When the etch step (*Ge)(*GeH)2Ge• + ClF3(g) → (*Ge)(*GeH)2GeF + ClF2(g) (the dangling bond taking F from ClF3) on Ge(110) surface with each topmost Ge atom bonded to one H atom (1.36 nm² cell) is calculated with RPBE//r2SCAN+rVV10 (remark: not checked against measurements; other bonds change too), the energy change on forming the adsorbed products from the separated reactants is -4.19 eV. We ran PBE0-D3(BJ) on r2SCAN+rVV10 geometries on the reaction Si-O + HCl → Si-Cl + H-O of one molecule with one Si-O bond in a-SiO₂ (normal density, bond-switching model) (at one 1.61 Å bond picked as typical, with the attacked Si bonded to 4 O, and the leaving O to 2 Si at an angle of 146° to the bond) (remark: the same calculation in r2SCAN+rVV10 missed its lab check on reaction energies; the glass is a bond-switching model; the attacked bond doesn't fully break) and found that its energy of the product minus that of the free molecule plus the empty glass is 1.15 eV.